{"compound": "Cd2Hg2STe3", "space_group": "Cm", "system": "(0 1 0) surface, 9.0 Å thick film", "method": "PET-OMAD-S (machine-learned potential)", "surface energy [J m⁻²]": 0.19}
{"compound": "Y3N2", "space_group": "R-3m", "system": "(11-20) surface, 6.9 Å film", "method": "PET-OMat-S (machine-learned potential)", "surface energy [J m⁻²]": 1.00}
{"compound": "Ca4Sn2N", "space_group": "I41/amd", "system": "(0 0 1) surface, 21.5 Å thick film", "method": "GGA-PBEsol", "surface energy [J m⁻²]": 0.60}
{"compound": "TaNb6", "space_group": "I4/mmm", "system": "(100) surface, 6.5 Å film", "method": "r²SCAN", "remark": "doubtful: the cells may differ in a second way, such as a distortion that only some of them made, so their differences needn't come from the stated change", "surface energy [J m⁻²]": 2.66}
{"compound": "MgSnF6", "space_group": "R-3", "system": "(11-20) surface, 13.3 Å thick film", "method": "r2SCAN+SOC", "remark": "doubtful: it includes the strain energy of another functional's geometry", "surface energy [J m⁻²]": 0.77}
{"compound": "AgGa2AsSe2", "space_group": "I-4m2", "system": "(1 0 0) surface, 4.0 Å thick film", "method": "WC", "remark": "doubtful: it includes the strain energy of another functional's geometry", "surface energy [J m⁻²]": 0.45}
{"compound": "La2Se3", "space_group": "P21/m", "system": "(0 1 0) surface, 10.6 Å thick film", "method": "HSE", "surface energy [J m⁻²]": 0.67}
{"compound": "ScRhPtSn", "space_group": "I-4m2", "system": "(1 0 0) surface, 8.4 Å thick film", "method": "r2SCAN+D3(BJ)", "surface energy [J m⁻²]": 1.85}
{"compound": "In2Te3", "space_group": "R-3c", "system": "(10-11) surface, 12.2 Å thick film", "method": "HSE", "remark": "doubtful: it includes the strain energy of another functional's geometry", "surface energy [J m⁻²]": -0.01}
{"compound": "BaCuMnSe3", "space_group": "Cmcm", "system": "(1 1 0) surface, 3.8 Å thick film", "method": "GGA-PBEsol", "surface energy [J m⁻²]": 0.41}
{"compound": "Bi2OSF2", "space_group": "Pmc21", "system": "(1 1 0) surface, 10.3 Å thick film", "method": "GGA-PBEsol", "surface energy [J m⁻²]": 0.38}
{"compound": "InAl3PAs3", "space_group": "P3m1", "system": "(11-20) surface, 6.1 Å thick film", "method": "DFT-LDA", "remark": "doubtful: it includes the strain energy of another functional's geometry", "surface energy [J m⁻²]": 0.81}
{"compound": "LiCl2", "space_group": "P-1", "system": "(1 0 0) surface, 10.5 Å thick film", "method": "GGA-PBEsol", "surface energy [J m⁻²]": 0.13}
{"compound": "BaNiSi", "space_group": "Cmce", "system": "(0 0 1) surface, 15.0 Å thick film", "method": "r²SCAN", "surface energy [J m⁻²]": 1.18}
{"compound": "NbV4Mn5", "space_group": "P4/mmm", "system": "(101) surface, 5.6 Å film", "method": "r²SCAN", "surface energy [J m⁻²]": 3.58}
{"compound": "Rh2InP", "space_group": "Pmmn", "system": "(1 0 0) surface, 7.1 Å thick film", "method": "HSE", "remark": "doubtful: it includes the strain energy of another functional's geometry", "surface energy [J m⁻²]": 1.37}
{"compound": "HfTaC2", "space_group": "P4/nmm", "system": "(1 1 0) surface, 11.3 Å thick film", "method": "r2SCAN+SOC", "remark": "doubtful: it includes the strain energy of another functional's geometry", "surface energy [J m⁻²]": 1.67}
{"compound": "La2SbTe3", "space_group": "P4/nmm", "system": "(1 0 0) surface, 8.8 Å thick film", "method": "HSE", "remark": "doubtful: it includes the strain energy of another functional's geometry", "surface energy [J m⁻²]": 0.59}
{"compound": "ScCu2Si", "space_group": "Cmcm", "system": "(001) surface, 6.3 Å film", "method": "GGA-PBEsol", "surface energy [J m⁻²]": 1.96}
{"compound": "ScNbGe", "space_group": "I4/mmm", "system": "(0 0 1) surface, 7.4 Å thick film", "method": "HSE", "remark": "doubtful: it includes the strain energy of another functional's geometry", "surface energy [J m⁻²]": 0.99}
{"compound": "Fe2Ir", "space_group": "C2/m", "system": "(1 0 0) surface, 12.5 Å thick film", "method": "HSE", "remark": "doubtful: it includes the strain energy of another functional's geometry", "surface energy [J m⁻²]": 2.62}
{"compound": "SnPtO4", "space_group": "I41md", "system": "(1 1 0) surface, 9.3 Å thick film", "method": "GGA-PBEsol", "surface energy [J m⁻²]": 1.59}
{"compound": "MgTiNi", "space_group": "P4/nmm", "system": "(1 0 0) surface, 7.5 Å thick film", "method": "r²SCAN", "surface energy [J m⁻²]": 1.78}
{"compound": "UPdIn", "space_group": "P-62m", "system": "(10-10) surface, 12.4 Å film", "method": "GGA-PBEsol", "surface energy [J m⁻²]": 1.55}
{"compound": "Nb5TiC6", "space_group": "C2/m", "system": "(010) surface, 4.7 Å film", "method": "HSE", "remark": "doubtful: it includes the strain energy of another functional's geometry", "surface energy [J m⁻²]": 3.68}
{"compound": "Sc3Ru2PdIn3", "space_group": "P-62m", "system": "(10-10) surface, 6.6 Å thick film", "method": "HSE", "remark": "doubtful: it includes the strain energy of another functional's geometry", "surface energy [J m⁻²]": 1.48}
{"compound": "Ni3ZnAl2", "space_group": "P4/mmm", "system": "(1 1 0) surface, 4.1 Å thick film", "method": "GGA-PBEsol", "surface energy [J m⁻²]": 1.84}
{"compound": "Cs2AgIrCl6", "space_group": "Fm-3m", "system": "(1 1 0) surface, 7.1 Å thick film", "method": "PET-OMat-S (machine-learned potential)", "surface energy [J m⁻²]": 0.18}
{"compound": "ordered In0.5Ga0.5As", "space_group": "Pmc21", "system": "(0 1 0) surface, 21.6 Å thick film", "method": "r2SCAN+D3(BJ)", "surface energy [J m⁻²]": 0.70}
{"compound": "Cs2PdSb2", "space_group": "Cmcm", "system": "(0 1 0) surface, 22.6 Å thick film", "method": "GGA-PBEsol", "surface energy [J m⁻²]": 0.15}
{"compound": "RhCoCuAl3", "space_group": "Amm2", "system": "(0 1 0) surface, 8.3 Å thick film", "method": "PET-OMat-S (machine-learned potential)", "surface energy [J m⁻²]": 1.39}
{"compound": "Nb5Ru3", "space_group": "P4/mmm", "system": "(1 1 0) surface, 9.0 Å thick film", "method": "WC", "remark": "doubtful: it includes the strain energy of another functional's geometry", "surface energy [J m⁻²]": 2.46}